Calculations on a (1-10)-oriented surface of C12H24Br2FeN24O6 in P-1 (terminated by H (out of 3 H), with BrO, 2 H (out of 3 H) and H beneath) with r2SCAN+rVV10 yield a change in distance of the outermost H atoms from the slab midplane on relaxation of -0.26 angstrom.
Calculations on the (100) surface of Rh2B in Pnma (ending in B over Rh) with r2SCAN yield a change in distance of the outermost B atoms from the slab midplane on relaxation of -0.47 angstrom.
With r2SCAN, we obtain for a (001)-oriented surface of Eu2GeB2O8 in Pbcn (B-terminated, with half a plane of Ge, 2 O and O beneath) a change in distance of the outermost B atoms from the slab midplane on relaxation of 0.22 angstrom.
With r2SCAN, we obtain for a (101)-oriented surface of EuRu2Si2 in I4/mmm (terminated by half a plane of Eu, with Ru beneath) a change in distance of the outermost Eu atoms from the slab midplane on relaxation of -0.18 angstrom.
Calculations on a (010)-oriented surface of wilhelmkleinite (ZnFe2(AsO4)2(OH)2) (terminated by OH (out of FeAsO3H), with O, FeAsO2 (out of FeAsO3H), O, Zn, O and FeAsO3H beneath) with r2SCAN+U yield a change in distance of the outermost H atoms from the slab midplane on relaxation of 0.39 angstrom and a change in distance of the outermost O atoms from the slab midplane on relaxation of 0.06 angstrom.
Calculations on a (111)-oriented surface of C15 NbCr2 (terminated by half a plane of Cr, with Nb beneath) with r2SCAN yield a change in distance of the outermost Cr atoms from the slab midplane on relaxation of -0.34 angstrom.
With r2SCAN, we obtain for a (101)-oriented surface of barium digermanide in Pnma (Ge-terminated, with BaGe3 beneath) a change in distance of the outermost Ge atoms from the slab midplane on relaxation of -0.16 angstrom.
With r2SCAN, we obtain for a (-131)-oriented surface of Nd2Mn3Sb4S12 in P-1 (S-terminated, with NdSb beneath) a change in distance of the outermost S atoms from the slab midplane on relaxation of 0.07 angstrom.
With r2SCAN, we obtain for the (010) surface of Ti3GaN in Cmcm (ending in half a plane of Ga over 2 Ti) a change in distance of the outermost Ga atoms from the slab midplane on relaxation of 0.01 angstrom.
Calculations on the (101) surface of LiUN2 in I41/amd (ending in Li over N) with r2SCAN yield a change in distance of the outermost Li atoms from the slab midplane on relaxation of -0.23 angstrom.
With r2SCAN, we obtain for a (001)-oriented surface of strontium chromate in P2_1/c (O-terminated, with 2 O beneath) a change in distance of the outermost O atoms from the slab midplane on relaxation of -0.01 angstrom.
With r2SCAN, we obtain for a (011)-oriented surface of Y4Rh3Zn in Pmmm (terminated by half a plane of YZn, with YRh beneath) a change in distance of the outermost Zn atoms from the slab midplane on relaxation of 0.25 angstrom and a change in distance of the outermost Y atoms from the slab midplane on relaxation of -0.39 angstrom.
Calculations on a (20-1)-oriented surface of K2Y4Cu4Se9 in C2/m (K-terminated, with half a plane of Se, Se, Cu and YCu beneath) with r2SCAN yield a change in distance of the outermost K atoms from the slab midplane on relaxation of -0.50 angstrom.
Calculations on the (100) surface of MnGa2O4 in Fd-3m (ending in half a plane of Mn over 2 O) with r2SCAN+U yield a change in distance of the outermost Mn atoms from the slab midplane on relaxation of -0.60 angstrom.
Calculations on the (101) surface of inverse spinel CuGa2O4 in Imma (ending in half a plane of Cu over Ga) with r2SCAN yield a change in distance of the outermost Cu atoms from the slab midplane on relaxation of -0.39 angstrom.
With r2SCAN, we obtain for the (101) surface of BaNi2P2 in I4/mmm (ending in half a plane of Ba over Ni) a change in distance of the outermost Ba atoms from the slab midplane on relaxation of -0.21 angstrom.
Calculations on a (011)-oriented surface of Tm3Fe4Ge4 in Immm (Tm-terminated, with Fe beneath) with r2SCAN yield a change in distance of the outermost Tm atoms from the slab midplane on relaxation of -0.01 angstrom.
Calculations on a (011)-oriented surface of MnMo2F12 in P-1 (F-terminated, with F and F beneath) with r2SCAN+U+rVV10 yield a change in distance of the outermost F atoms from the slab midplane on relaxation of -0.07 angstrom.
With r2SCAN, we obtain for the (103) surface of CaY2Cu3 in P4/mmm (ending in Cu over CaY2Cu) a change in distance of the outermost Cu atoms from the slab midplane on relaxation of -0.33 angstrom.
With r2SCAN, we obtain for a (121)-oriented surface of Sr3MgGe2 in Ibam (Sr-terminated, with Sr beneath) a change in distance of the outermost Sr atoms from the slab midplane on relaxation of -0.43 angstrom.
With r2SCAN, we obtain for a (001)-oriented surface of CsCeF5 in P2_1/c (CsF-terminated, with Cs beneath) a change in distance of the outermost Cs atoms from the slab midplane on relaxation of 0.04 angstrom and a change in distance of the outermost F atoms from the slab midplane on relaxation of -0.52 angstrom.
Calculations on a (100)-oriented surface of ZrCoSi in Pnma (terminated by half a plane of Zr, with Co beneath) with r2SCAN yield a change in distance of the outermost Zr atoms from the slab midplane on relaxation of -0.25 angstrom.
Calculations on the (110) surface of NbPd2 in Immm (ending in NbPd2 over NbPd2) with r2SCAN yield a change in distance of the outermost Pd atoms from the slab midplane on relaxation of -0.02 angstrom and a change in distance of the outermost Nb atoms from the slab midplane on relaxation of -0.12 angstrom.
Calculations on a (11-20)-oriented surface of ordered CdTe0.75Se0.25 in R3m (Cd4Te3Se-terminated, with Cd4Te3Se beneath) with r2SCAN+rVV10 yield a change in distance of the outermost Te atoms from the slab midplane on relaxation of 0.34 angstrom and a change in distance of the outermost Se atoms from the slab midplane on relaxation of -0.19 angstrom.
Calculations on a (001)-oriented surface of thenardite-type cadmium orthosilicate (terminated by 2 O, with Cd2Si beneath) with r2SCAN yield a change in distance of the outermost O atoms from the slab midplane on relaxation of -0.04 angstrom.
With r2SCAN+rVV10, we obtain for a (10-12)-oriented surface of LaPdSb in P6_3/mmc (PdSb-terminated, with 2 La beneath) a change in distance of the outermost Pd atoms from the slab midplane on relaxation of -0.94 angstrom and a change in distance of the outermost Sb atoms from the slab midplane on relaxation of -0.02 angstrom.
With r2SCAN, we obtain for a (001)-oriented surface of CoIr3 in C2/m (terminated by half a plane of Co, with Ir beneath) a change in distance of the outermost Co atoms from the slab midplane on relaxation of -0.19 angstrom.
Calculations on a (010)-oriented surface of Ba3Au4Ga4 in Immm (Ba3Au4Ga4-terminated, with Ba3Au4Ga4 beneath) with r2SCAN yield a change in distance of the outermost Ba atoms from the slab midplane on relaxation of 0.02 angstrom and a change in distance of the outermost Ga atoms from the slab midplane on relaxation of 0.02 angstrom.
With r2SCAN, we obtain for a (10-10)-oriented surface of Ti6Si2P in P-62m (Ti-terminated, with Si beneath) a change in distance of the outermost Ti atoms from the slab midplane on relaxation of -0.21 angstrom.
With r2SCAN, we obtain for a (001)-oriented surface of Cu2(PO4)F in C2/c (terminated by half a plane of Cu, with OF, 2 O, Cu, O, P, P, O, Cu, 2 O, OF and 2 Cu beneath) a change in distance of the outermost Cu atoms from the slab midplane on relaxation of -0.63 angstrom.
Calculations on the (100) surface of Tb2Cu2In in P4/mbm (ending in Tb over Cu) with r2SCAN yield a change in distance of the outermost Tb atoms from the slab midplane on relaxation of -0.17 angstrom.
Calculations on a (010)-oriented surface of BaY4Si5O17 in P2_1/m (terminated by half a plane of O, with O and Y beneath) with r2SCAN yield a change in distance of the outermost O atoms from the slab midplane on relaxation of -1.03 angstrom.